I4/mmm In(001)/I$\bar{4}$2d CuAlS$_{2}$(110) interface, coincidence cell 2
functional: r2SCAN+rVV10
remark: this method failed a lab check: work of separation
ideal work of separation (W$_{sep}$): 0.523 J/m^2

Ga$_{3}$Ti$_{2}$Hf$_{2}$Lu$_{2}$N$_{3}$(3 1 0) surface [Cmc2$_{1}$]
functional: r²SCAN
E$_{surf}$: 1.61 J/m^2